{"compound": "Ba2SiO2S2", "space_group": "P21/m", "system": "(010) surface, 15.1 Å film", "method": "HSE", "electron affinity χ [eV]": 1.7}
{"compound": "monoclinic KSnFI₂", "space_group": "P2₁/m", "system": "two-dimensional structure, 2 layers", "method": "r2SCAN+rVV10", "electron affinity χ [eV]": 2.7}